DFT results

Crystal; Case; Functional; Remark; Result
dissociation of adsorbed SiBr₂Cl₂ into adsorbed SiBr₂Cl and adsorbed Cl on the Si-terminated (021) surface of C49-TiSi₂ (indexed with a < c < b); -; optB88-vdW//rev-vdW-DF2; the same calculation in rev-vdW-DF2 missed its lab check; "activation energy from the adsorbed reactant 0.56 eV; saddle-point energy with respect to the gaseous reactant 0.04 eV"
CoSi₂(111) surface reaction SiH₃N(C(CH₃)(NCH(CH₃)₂))(CH(CH₃)₂) → iPr-amd + SiH₃ (Si termination, all species adsorbed); iPr-amd: N,N'-diisopropylacetamidinate; optB88-vdW//rev-vdW-DF2; the same calculation in rev-vdW-DF2 missed its lab check; "activation energy from the adsorbed reactant 0.79 eV; saddle-point energy with respect to the gaseous reactant -0.31 eV"
SiBrI₃* → SiI₃* + Br* on the Si-terminated tetragonal MoSi₂(112) surface; -; rev-vdW-DF2; this method missed its lab check; "activation energy from the adsorbed reactant 0.21 eV; saddle-point energy with respect to the gaseous reactant -0.63 eV"
reaction CO₂* → CO* + O* on Rh(111) precovered with 9.9 CO per nm²; 1.01 nm² cell; rev-vdW-DF2; "this method missed its lab check on clean surfaces' barriers; the barrier may be too high, as the path starts above the reactants' lowest state"; "activation energy from the adsorbed reactant 1.36 eV; reverse activation barrier from the separately adsorbed products 1.06 eV; saddle-point energy with respect to the gaseous reactant 1.11 eV; change in apparent activation energy relative to the clean surface, both measured from the gas phase 0.80 eV"
elementary step H₂* → 2H* on Mo(321) with a H precoverage of 13.5 × 10¹⁴ atoms/cm²; 1.11 nm² cell; RPBE//rev-vdW-DF2; -; "activation energy from the adsorbed reactant 0.09 eV; reverse activation barrier from the separately adsorbed products 0.68 eV; saddle-point energy with respect to the gaseous reactant 0.14 eV; change in apparent activation energy relative to the clean surface, both measured from the gas phase 0.38 eV"
the reaction SiH2F* → SiH2* + F* on Si-terminated PtSi(011) (axes b < a < c); -; rev-vdW-DF2; this method missed its lab check; activation energy from the adsorbed reactant 0.55 eV
H loss from cyclo[CCHCHCHCHCH]* to the surface, giving cyclo[CCCHCHCHCH]* + H*, on Ru(0001); -; RPBE//rev-vdW-DF2; -; activation energy from the adsorbed reactant 0.61 eV
surface decomposition of CH₂CHC* to CHCHC* + H* on the Si termination of NiSi₂(111); -; RPBE//rev-vdW-DF2; -; activation energy from the adsorbed reactant 1.48 eV